Q: What does r2SCAN on HSE06 geometries give for N on B's site in BN (F-43m) (charge -1, spin 1/2, about Cs symmetry, nucleus: B with 4 N at 1.54 to 1.56 Å, 4.23 Å from the atom with the most spin, mean of 2 alike) (remark: in a test radical the isotropic part was over 25% off the all-electron value)?
A: The ¹¹B Fermi contact term A_iso is 2.78 MHz and the A_dip(¹¹B) (A∥ = A_iso + 2A_dip) is 0.93 MHz.